{"compound": "amorphous In-Ga-Zn-O (In:Ga:Zn = 1:1:4)", "system": "Zn atom (neighbours O at 1.88, 1.91 and 1.93 Å; nearest metal Zn at 2.87 Å; 2.27 Å from the defect) at an O vacancy (charge +1; the missing O was bonded to 4 Zn; nearest metals Zn at 1.9 Å, Zn at 2.1 Å, Zn at 2.3 Å, Zn at 3.1 Å and In at 3.5 Å)", "method": "r²SCAN", "remark": "a learned potential made the glass; this form is never the stable one in HSE06", "net s spin on the atom (in its PAW sphere) [electrons]": 0.002, "net p spin on the atom (in its PAW sphere) [electrons]": 0.008, "net d spin on the atom (in its PAW sphere) [electrons]": 0.014}
{"compound": "indium gallium oxide (amorphous, 1 In per 5 Ga)", "system": "H atom (neighbours Ga at 1.57 Å (which has 3 O); nearest O at 2.66 and 2.73 Å) at an O vacancy holding one H (charge 0; as H on metal; the missing O was bonded to 1 In and 2 Ga; nearest metals Ga at 1.9 Å, In at 2.1 Å, Ga at 2.1 Å, Ga at 3.1 Å and Ga at 3.6 Å)", "method": "LAK on r2SCAN geometries", "remark": "a learned potential made the glass; this form is never the stable one in HSE06", "net s spin on the atom (in its PAW sphere) [electrons]": 0.016}
{"compound": "amorphous InGaZnO4 of low density (5.24 g/cm³)", "system": "Zn atom (neighbours O at 1.95, 1.95, 2.01 and 2.01 Å; nearest metal Zn at 2.96 Å; 4.18 Å from the defect) at interstitial H (charge 0; as H on metal; nearest metals Zn at 1.8 Å, Ga at 3.1 Å, Zn at 3.2 Å, In at 3.2 Å and In at 3.3 Å)", "method": "r²SCAN", "remark": "a learned potential made the glass; this form is never the stable one in HSE06", "net s spin on the atom (in its PAW sphere) [electrons]": 0.001, "net p spin on the atom (in its PAW sphere) [electrons]": 0.006, "net d spin on the atom (in its PAW sphere) [electrons]": 0.006}
{"compound": "gallium zinc oxide (amorphous, 1 Ga per 1 Zn)", "system": "O atom (neighbours Ga at 1.84 Å (which has 3 O), Ga at 1.93 Å (5 O), Ga at 1.97 Å (4 O); 1.97 Å from the defect) at an O vacancy holding one H (charge 0; as H on metal; the missing O was bonded to 3 Ga; nearest metals Ga at 1.8 Å, Ga at 1.9 Å, Ga at 2.3 Å, Zn at 3.1 Å and Zn at 3.2 Å)", "method": "r²SCAN", "remark": "a learned potential made the glass; this form is never the stable one in HSE06", "net s spin on the atom (in its PAW sphere) [electrons]": 0.010, "net p spin on the atom (in its PAW sphere) [electrons]": 0.131}
{"compound": "amorphous In-Ga-Zn-O (In:Ga:Zn = 5:1:6)", "system": "In atom (neighbours O at 2.05, 2.07, 2.14 and 2.53 Å; nearest metal Ga at 2.83 Å; 1.96 Å from the defect) with the most spin in its sphere at an O vacancy (charge +1; the missing O was bonded to 2 In and 1 Ga; nearest metals Ga at 1.6 Å, In at 2.0 Å, Zn at 3.2 Å, Zn at 3.3 Å and In at 3.3 Å)", "method": "LAK on r2SCAN geometries", "remark": "a learned potential made the glass; this form is never the stable one in HSE06", "net s spin on the atom (in its PAW sphere) [electrons]": 0.051, "net p spin on the atom (in its PAW sphere) [electrons]": 0.089, "net d spin on the atom (in its PAW sphere) [electrons]": 0.009}
{"compound": "amorphous In-Ga-Zn oxide (In:Ga:Zn = 1:3:6)", "system": "Zn atom (neighbours O at 1.89 and 1.90 Å; nearest metal Zn at 2.63 Å; 1.75 Å from the defect) with the most spin in its sphere at an O vacancy holding one H (charge 0; as H on metal; the missing O was bonded to 1 Ga and 3 Zn; nearest metals Zn at 1.6 Å, Zn at 1.7 Å, Zn at 1.8 Å, Zn at 3.5 Å and Zn at 3.5 Å)", "method": "r²SCAN", "remark": "a learned potential made the glass; this form is never the stable one in HSE06", "net s spin on the atom (in its PAW sphere) [electrons]": 0.099, "net p spin on the atom (in its PAW sphere) [electrons]": 0.071, "net d spin on the atom (in its PAW sphere) [electrons]": 0.004}
{"compound": "amorphous In-Ga-Zn-O (In:Ga:Zn = 2:3:1)", "system": "In atom (neighbours O at 2.05, 2.09, 2.13, 2.18 and 2.39 Å; nearest metal Ga at 3.14 Å; 2.39 Å from the defect) at an O vacancy (charge +1; the missing O was bonded to 2 In, 1 Ga and 1 Zn; nearest metals In at 1.9 Å, Zn at 2.2 Å, In at 2.4 Å, Ga at 2.6 Å and Ga at 3.7 Å)", "method": "r²SCAN", "remark": "a learned potential made the glass; it may ionize in a larger cell; this form is never the stable one in HSE06", "net s spin on the atom (in its PAW sphere) [electrons]": 0.003, "net p spin on the atom (in its PAW sphere) [electrons]": 0.000, "net d spin on the atom (in its PAW sphere) [electrons]": 0.000}
{"compound": "indium gallium oxide (amorphous, 1 In per 1 Ga)", "system": "In atom (neighbours O at 2.14, 2.14, 2.16, 2.17, 2.23 and 2.28 Å; nearest metal In at 3.25 Å; 4.87 Å from the defect) at an O vacancy holding two H (charge +1; as H2; the missing O was bonded to 3 Ga; nearest metals Ga at 1.8 Å, Ga at 2.2 Å, Ga at 2.3 Å, Ga at 3.3 Å and In at 3.4 Å)", "method": "HSE06 on r2SCAN geometries", "remark": "a learned potential made the glass; it may ionize in a larger cell; this form is never the stable one in HSE06", "net s spin on the atom (in its PAW sphere) [electrons]": 0.008, "net p spin on the atom (in its PAW sphere) [electrons]": 0.004, "net d spin on the atom (in its PAW sphere) [electrons]": 0.001}
{"compound": "Ga2O3 (amorphous)", "system": "O atom (neighbours Ga at 1.85 Å (which has 4 O), Ga at 1.89 Å (5 O), Ga at 1.91 Å (3 O); 3.06 Å from the defect) at an O vacancy (charge +1; the missing O was bonded to 3 Ga; nearest metals Ga at 1.8 Å, Ga at 2.1 Å, Ga at 3.0 Å, Ga at 3.2 Å and Ga at 3.3 Å)", "method": "r²SCAN", "remark": "a learned potential made the glass; this form is never the stable one in HSE06", "net s spin on the atom (in its PAW sphere) [electrons]": 0.007, "net p spin on the atom (in its PAW sphere) [electrons]": 0.068}
{"compound": "amorphous In-Ga-Zn-O (In:Ga:Zn = 1:2:1)", "system": "H atom (neighbours Zn at 1.70 Å (which has 4 O); nearest O at 2.33 and 2.47 Å) with the most spin in its sphere at interstitial H (charge 0; as H on metal; nearest metals Zn at 1.7 Å, Ga at 2.5 Å, Ga at 2.8 Å, Ga at 2.9 Å and In at 2.9 Å)", "method": "r²SCAN", "remark": "a learned potential made the glass; this form is never the stable one in HSE06", "net s spin on the atom (in its PAW sphere) [electrons]": 0.262}
{"compound": "amorphous Ga-Zn oxide (Ga:Zn = 2:1)", "system": "O atom (neighbours Ga at 1.85 Å (which has 4 O), Ga at 1.85 Å (4 O), Ga at 1.95 Å (4 O); 2.75 Å from the defect) at an O vacancy (charge +1; the missing O was bonded to 3 Ga; nearest metals Ga at 1.8 Å, Ga at 1.9 Å, Ga at 2.7 Å, Ga at 3.4 Å and Zn at 3.4 Å)", "method": "HSE06 on r2SCAN geometries", "remark": "a learned potential made the glass; this form is never the stable one in HSE06", "net s spin on the atom (in its PAW sphere) [electrons]": 0.009, "net p spin on the atom (in its PAW sphere) [electrons]": 0.037}
{"compound": "amorphous In-Ga-Zn oxide (In:Ga:Zn = 2:1:3)", "system": "Zn atom (neighbours O at 1.85, 1.93 and 1.99 Å; nearest metal Zn at 2.96 Å; 1.96 Å from the defect) at an O vacancy (charge +1; the missing O was bonded to 1 Ga and 2 Zn; nearest metals Ga at 1.7 Å, Zn at 2.0 Å, Zn at 2.1 Å, Zn at 3.0 Å and Ga at 3.5 Å)", "method": "HSE06 on r2SCAN geometries", "remark": "a learned potential made the glass; this form is never the stable one in HSE06", "net s spin on the atom (in its PAW sphere) [electrons]": 0.010, "net p spin on the atom (in its PAW sphere) [electrons]": 0.016, "net d spin on the atom (in its PAW sphere) [electrons]": 0.006}
{"compound": "amorphous In-Ga-Zn-O (In:Ga:Zn = 1:3:2)", "system": "O atom (neighbours Ga at 1.86 Å (which has 4 O), Zn at 1.94 Å (4 O), Zn at 1.94 Å (4 O), In at 2.40 Å (4 O); 3.21 Å from the defect) at an O vacancy holding one H (charge 0; as H on metal; the missing O was bonded to 2 In and 1 Ga; nearest metals In at 1.7 Å, In at 2.0 Å, Ga at 2.2 Å, Zn at 3.4 Å and Zn at 3.5 Å)", "method": "LAK on r2SCAN geometries", "remark": "a learned potential made the glass; this form is never the stable one in HSE06", "net s spin on the atom (in its PAW sphere) [electrons]": 0.007, "net p spin on the atom (in its PAW sphere) [electrons]": 0.054}
{"compound": "amorphous In-Ga-Zn oxide (In:Ga:Zn = 4:2:3)", "system": "In atom (neighbours O at 2.03, 2.08, 2.13, 2.18 and 2.30 Å; nearest metal Ga at 2.95 Å; 4.71 Å from the defect) at an O vacancy (charge +1; the missing O was bonded to 1 In, 1 Ga and 1 Zn; nearest metals Ga at 1.7 Å, In at 2.0 Å, Zn at 2.3 Å, In at 3.2 Å and Zn at 3.4 Å)", "method": "LAK on r2SCAN geometries", "remark": "a learned potential made the glass; this form is never the stable one in HSE06", "net s spin on the atom (in its PAW sphere) [electrons]": 0.001, "net p spin on the atom (in its PAW sphere) [electrons]": 0.002, "net d spin on the atom (in its PAW sphere) [electrons]": 0.001}
{"compound": "amorphous In-Zn oxide (In:Zn = 1:1)", "system": "In atom (neighbours O at 2.10, 2.15, 2.15, 2.16, 2.28 and 2.31 Å; nearest metal Zn at 2.99 Å; 3.07 Å from the defect) at interstitial H (charge 0; as H on metal; nearest metals Zn at 1.7 Å, Zn at 1.8 Å, In at 3.0 Å, In at 3.1 Å and Zn at 3.2 Å)", "method": "HSE06 on r2SCAN geometries", "remark": "a learned potential made the glass; the structure isn't a minimum in HSE06; this form is never the stable one in HSE06", "net s spin on the atom (in its PAW sphere) [electrons]": -0.002, "net p spin on the atom (in its PAW sphere) [electrons]": -0.002, "net d spin on the atom (in its PAW sphere) [electrons]": 0.000}
{"compound": "amorphous In-Zn oxide (In:Zn = 1:3)", "system": "O atom (neighbours Zn at 1.93 Å (which has 4 O), Zn at 2.02 Å (4 O), Zn at 2.04 Å (4 O), Zn at 2.20 Å (4 O); H at 2.30 Å; 2.3 Å from the defect) with the most spin in its sphere at an O vacancy holding two H (charge +1; as two H on metals; the missing O was bonded to 4 Zn; nearest metals Zn at 1.7 Å, Zn at 2.0 Å, Zn at 2.5 Å, Zn at 3.2 Å and Zn at 3.5 Å)", "method": "LAK on r2SCAN geometries", "remark": "a learned potential made the glass; the structure isn't a minimum in HSE06; this form is never the stable one in HSE06", "net s spin on the atom (in its PAW sphere) [electrons]": 0.005, "net p spin on the atom (in its PAW sphere) [electrons]": 0.189}
{"compound": "amorphous In-Ga-Zn-O (In:Ga:Zn = 2:1:2)", "system": "In atom (neighbours O at 2.09, 2.12, 2.13, 2.18, 2.18 and 2.26 Å; nearest metal Ga at 2.89 Å; 6.94 Å from the defect) at an O vacancy holding one H (charge 0; as H on metal; the missing O was bonded to 2 In and 2 Zn; nearest metals Zn at 1.9 Å, In at 2.1 Å, In at 2.3 Å, Zn at 2.4 Å and Ga at 2.7 Å)", "method": "HSE06 on r2SCAN geometries", "remark": "a learned potential made the glass; it may ionize in a larger cell; this form is never the stable one in HSE06", "net s spin on the atom (in its PAW sphere) [electrons]": 0.002, "net p spin on the atom (in its PAW sphere) [electrons]": 0.000, "net d spin on the atom (in its PAW sphere) [electrons]": 0.000}
{"compound": "amorphous In-Zn oxide (In:Zn = 2:1)", "system": "In atom (neighbours O at 2.05, 2.13, 2.13, 2.13 and 2.20 Å; nearest metal In at 3.24 Å; 4.84 Å from the defect) at an O vacancy (charge +1; the missing O was bonded to 3 In and 1 Zn; nearest metals In at 1.8 Å, In at 2.2 Å, Zn at 2.2 Å, In at 2.8 Å and In at 3.6 Å)", "method": "HSE06 on r2SCAN geometries", "remark": "a learned potential made the glass; it may ionize in a larger cell; this form is never the stable one in HSE06", "net s spin on the atom (in its PAW sphere) [electrons]": 0.003, "net p spin on the atom (in its PAW sphere) [electrons]": 0.002, "net d spin on the atom (in its PAW sphere) [electrons]": 0.001}
{"compound": "amorphous In-Ga-Zn-O (In:Ga:Zn = 1:4:1)", "system": "In atom (neighbours O at 2.05, 2.08, 2.11, 2.19 and 2.27 Å; nearest metal Ga at 2.92 Å; 3.87 Å from the defect) at an O vacancy (charge +1; the missing O was bonded to 3 Ga; nearest metals Ga at 1.8 Å, Ga at 2.0 Å, Ga at 2.2 Å, Ga at 3.1 Å and Zn at 3.1 Å)", "method": "HSE06 on r2SCAN geometries", "remark": "a learned potential made the glass; it may ionize in a larger cell; this form is never the stable one in HSE06", "net s spin on the atom (in its PAW sphere) [electrons]": 0.006, "net p spin on the atom (in its PAW sphere) [electrons]": 0.002, "net d spin on the atom (in its PAW sphere) [electrons]": 0.000}
{"compound": "indium gallium oxide (amorphous, 1 In per 2 Ga)", "system": "In atom (neighbours O at 2.04, 2.13, 2.13, 2.15 and 2.16 Å; nearest metal Ga at 3.01 Å; 4.63 Å from the defect) at an O vacancy (charge +1; the missing O was bonded to 3 Ga; nearest metals Ga at 1.8 Å, Ga at 2.0 Å, Ga at 2.2 Å, In at 3.3 Å and Ga at 3.4 Å)", "method": "r²SCAN", "remark": "a learned potential made the glass; this form is never the stable one in HSE06", "net s spin on the atom (in its PAW sphere) [electrons]": 0.003, "net p spin on the atom (in its PAW sphere) [electrons]": 0.002, "net d spin on the atom (in its PAW sphere) [electrons]": 0.001}
{"compound": "gallium zinc oxide (amorphous, 1 Ga per 5 Zn)", "system": "Ga atom (neighbours O at 1.82, 1.83, 1.88 and 1.91 Å; nearest metal Zn at 2.75 Å; 4.31 Å from the defect) at an O vacancy holding one H (charge 0; as H on metal; the missing O was bonded to 2 Ga and 1 Zn; nearest metals Ga at 1.9 Å, Ga at 2.0 Å, Ga at 2.5 Å, Zn at 2.5 Å and Zn at 3.1 Å)", "method": "LAK on r2SCAN geometries", "remark": "a learned potential made the glass; this form is never the stable one in HSE06", "net s spin on the atom (in its PAW sphere) [electrons]": -0.002, "net p spin on the atom (in its PAW sphere) [electrons]": -0.003, "net d spin on the atom (in its PAW sphere) [electrons]": 0.000}
{"compound": "gallium zinc oxide (amorphous, 1 Ga per 2 Zn)", "system": "Zn atom (neighbours O at 1.82, 1.93 and 2.05 Å; nearest metal Zn at 2.51 Å; 2.3 Å from the defect) at an O vacancy (charge +1; the missing O was bonded to 1 Ga and 3 Zn; nearest metals Zn at 2.0 Å, Zn at 2.1 Å, Zn at 2.3 Å, Zn at 3.0 Å and Ga at 3.0 Å)", "method": "HSE06 on r2SCAN geometries", "remark": "a learned potential made the glass; this form is never the stable one in HSE06", "net s spin on the atom (in its PAW sphere) [electrons]": 0.022, "net p spin on the atom (in its PAW sphere) [electrons]": 0.040, "net d spin on the atom (in its PAW sphere) [electrons]": 0.014}
{"compound": "amorphous Ga-Zn oxide (Ga:Zn = 5:1)", "system": "Ga atom (neighbours O at 1.79, 1.84, 1.89 and 1.92 Å; nearest metal Ga at 3.01 Å; 4.45 Å from the defect) at an O vacancy holding one H (charge 0; as H on metal; the missing O was bonded to 3 Ga; nearest metals Ga at 1.7 Å, Ga at 1.8 Å, Ga at 2.4 Å, Ga at 3.4 Å and Ga at 3.7 Å)", "method": "LAK on r2SCAN geometries", "remark": "a learned potential made the glass; this form is never the stable one in HSE06", "net s spin on the atom (in its PAW sphere) [electrons]": 0.001, "net p spin on the atom (in its PAW sphere) [electrons]": 0.002, "net d spin on the atom (in its PAW sphere) [electrons]": 0.001}
{"compound": "amorphous In-Ga-Zn oxide (In:Ga:Zn = 2:1:1)", "system": "H atom (neighbours In at 1.81 Å (which has 5 O), In at 2.11 Å (4 O); nearest O at 2.63 and 2.69 Å) at an O vacancy holding one H (charge 0; as H on metal; the missing O was bonded to 3 In and 1 Ga; nearest metals In at 1.8 Å, In at 2.4 Å, Ga at 2.5 Å, In at 3.5 Å and In at 3.6 Å)", "method": "LAK on r2SCAN geometries", "remark": "a learned potential made the glass; this form is never the stable one in HSE06", "net s spin on the atom (in its PAW sphere) [electrons]": 0.004}